Compound; Case; Method; Remark; Energy of the segregated solute minus that of the solute on a substitutional site in bulk Cu [eV]
S segregant at the coincidence interface between Cu(111) and β-Si3N4(0001); substituting on the most compressed Cu site, one solute atom per 0.50 nm², matched at 9:1 surface cells, rotated by 0°, Si3N4 strained by -0.3% and -0.3%; r²SCAN; "not checked against measurements; an idealized interface, with no sites tried inside the Si3N4"; -0.15